DFT results

vdW-DF-cx gives NaBa3S3Br [R3m] (species: H2O) a negative of the reaction energy for H2O uptake of 0.68 eV per molecule and a relative mass taken up as H2O in the first step of 0.0 %.